Computed values

adsorbate-free C54-TiSi₂(001) with respect to amorphous SiO₂ with 4.1 surface OH groups/nm², initial uptake of HfCl4 after the inhibitor butylphosphonic acid (100 Pa; a layer with a one-molecule gap in each cell wherever it stays), precursor at 10 Pa
functional: transition-state theory on optB88-vdW//r2SCAN+rVV10 (no better than guessing on published processes)
remark: r2SCAN+rVV10 missed its lab check on sticking probabilities; first steps on ideal surfaces, not a film's selectivity; one patch of a glass that a learned potential made; the slab has a lower form; this approach missed its lab check on selectivity; uptake on SiO2 may be too high; uptake on TiSi2(001) is rough
log10 of the uptake rate ratio, TiSi₂(001) versus SiO₂, 150 °C: 0.0
log10 of the uptake rate ratio, TiSi₂(001) versus SiO₂, 250 °C: 0.0